Simulation summary

According to ωB97M-V//ωB97X-D3(BJ), the gas-phase reaction HCl + Si(NH2)(OSiH3)3 → NH3 + SiCl(OSiH3)3 (second reactant: a molecular model of an amino group on oxide; surface modeled: silicon oxynitride) (remark: not checked against measurements) has a reaction Gibbs energy ΔrG at 100 °C and 1 bar of -28.7 kJ mol⁻¹, a reaction Gibbs energy ΔrG at 200 °C and 1 bar of -27.9 kJ mol⁻¹, a reaction Gibbs energy ΔrG at 300 °C and 1 bar of -26.9 kJ mol⁻¹ and a reaction Gibbs energy ΔrG at 400 °C and 1 bar of -25.6 kJ mol⁻¹.